Calculated properties

Task: estimate the HSE06 result for a C–Li defect pair (C_O–Liᵢ) in m-hafnia (remark: the host may rearrange around C_O–Li_i(+7); C_O–Li_i(+7) may not be converged; the host may rearrange around C_O(+6); C_O(+6) may not be converged).
Answer: binding energy (positive if they attract) (Fermi level at the host's own trapped hole's level) -0.90 eV